Calculated properties

| compound | space group | functional | magnetic moment [μB per atom] |
|---|---|---|---|
| Rb2Sn2S3 | I213 | r2SCAN+rVV10 | 0.0 |